Simulation summary

Task: estimate the r²SCAN+U result for NaFeTi3O8 (Cm).
Answer: net magnetic moment 0.00 μB per atom

Q: What does DFT-HSE06 give for TlRe3Se4Cl2 (P-1)?
A: The computed least direct gap is 2.36 eV, the computed band gap with spin-orbit coupling is 2.10 eV and the computed least direct gap with spin-orbit coupling is 2.21 eV.

Task: estimate the DFT-r2SCAN result for Li2TlInF6 (R-3).
Answer: electron mass (in the ab plane) 0.85 m_e and electron mass (along c) 0.94 m_e

Q: What does DFT-r2SCAN give for Fr3CuF6 (P-1)?
A: The electrons per atom (filled shells, Cu 3d) is 8.7, the band centre from the valence band top (filled shells, Cu 3d) is -2.95 eV, the electrons per atom (filled shells, F 2p) is 5.7 and the band centre from the valence band top (filled shells, F 2p) is -1.67 eV.

Q: What does DFT-r2SCAN give for Zn3InGa2 (C2/m)?
A: The electrons per atom (filled shells, Ga 4s) is 1.5, the band centre from the Fermi level (filled shells, Ga 4s) is -6.22 eV, the electrons per atom (filled shells, Ga 4p) is 2.8 and the band centre from the Fermi level (filled shells, Ga 4p) is -3.46 eV.

Task: estimate the r²SCAN+rVV10 result for AsOF (Cc).
Answer: electron density of states mass 1.9 m_e, effective density of conduction states at 300 K 6.5e+19 per cm³, distance to the next conduction band 0.38 eV, hole mass 2.0 m_e, hole density of states mass 4.4 m_e and effective density of valence states at 300 K 2.3e+20 per cm³

Task: estimate the DFT-r2SCAN result for Y3Mg2Pd4 (C2/m).
Answer: electrons per atom (filled shells, Y 4d) 2.0, band centre from the Fermi level (filled shells, Y 4d) -2.16 eV, electrons per atom (filled shells, Pd 4d) 9.4 and band centre from the Fermi level (filled shells, Pd 4d) -3.35 eV

Q: What does r²SCAN+U give for Y2TiVO6 (P21/c)?
A: The volume is 11.5 Å³ per atom.